Q: What does r2SCAN+rVV10 with HSE06 band edges give for ZrSiSe/monolayer MoTe2 (remark: this method failed a lab check: a barrier's change between two contacts, against spectra)?
A: The E_c − E_F at the interface is 1.14 eV and the E_F − E_v at the interface is 0.231 eV.